Calculated properties

Task: estimate the SevenNet-0 (machine-learned potential) result for hcp Cu (+1.6% equibiaxial strain in (0001)).
Answer: strain energy per atom 3.727 meV per atom and half-trace of the in-plane stress tensor (compression negative) 3.103 GPa